Simulation summary

Calculations on AsNi₃ in Cmcm with r²SCAN yield an enthalpy of formation of -0.15 eV/atom.
With r²SCAN, we obtain for Pt₂Sc₃Zn in P3̄m1 a spectral width of the hyperbolic regime of 0.00 eV and an absorptive part ε2 of the interband dielectric function averaged from 800 to 2500 nm of 34.